Calculated properties

Task: estimate the HSE result for Mg4Ba4AsP3O2 (#38).
Answer: largest O–ligand distance in the first coordination shell 2.175 angstrom

Task: estimate the HSE06+D3 result for CH5NS2 (#7) (at 4 GPa).
Answer: V/N 10.8 Å3/atom

Task: estimate the PET-OMAD-S (machine-learned potential) result for InAl5SbAs5 (P3m1) (at 4 GPa).
Answer: V/N 23.3 Å3/atom

Q: What does GGA-PBEsol give for Pd4PtFeMn4 (#99) (on the lattice of Mn4FePtNi4)?
A: The C44 is 171.5 GPa and the maximum local spin moment is 3.649 Bohr magnetons.